Computed values

r2SCAN run on GaAs (F-43m), interstitial Cu at the As core of the perfect 60° dislocation, Burgers vector 1/2⟨110⟩, line along ⟨110⟩, glide plane (111), core structure: glide set, with a 5/7 ring and a single period, one defect per 16.0 Å of line (remark: this method missed its lab check in Si; includes the potential of a charged line, which depends on the cell) finished: segregation energy to the dislocation with E_F at VBM + 0.16 eV, sign chosen so that positive means attraction = 1.33 eV, segregation energy to the dislocation with E_F at VBM + 0.72 eV, sign chosen so that positive means attraction = 1.33 eV
r2SCAN run on elemental silicon (Fd-3m), Mn_Si at a 60-degree perfect dislocation, Burgers vector 1/2⟨110⟩, line along ⟨110⟩, glide plane (111), core structure: glide set, with a 5/7 ring and its core atoms paired along the line, one defect per 15.4 Å of line (remark: this method missed its lab check; the clean dislocation would itself be charged) finished: binding energy to the dislocation in charge state 0 (positive = attractive) = 1.38 eV
HSE06 on r²SCAN geometries run on carborundum (F-43m), substitutional B on the Si site at the C-core 90° Shockley partial, Burgers vector 1/6⟨112⟩, line along ⟨110⟩, glide plane (111), core structure: glide set, with the double-period reconstruction, one defect per 12.3 Å of line (remark: the same calculation in r2SCAN missed its lab check in Si) finished: binding energy to the dislocation (positive = attractive) for a mid-gap Fermi level, charge state 0 at the core and -1 in the bulk = 0.79 eV, binding energy to the dislocation in charge state +1 (positive = attractive) = 2.67 eV, binding energy to the dislocation in charge state 0 (positive = attractive) = 1.51 eV, binding energy to the dislocation in charge state -1 (positive = attractive) = 0.54 eV